BaO8P2Sr2 (#160), temperature: 300 by Boltzmann equation in the hybrid HSE06 → mean width of the phonons, as a share of their frequency, at 300 K by the Boltzmann equation in HSE06 15.91 %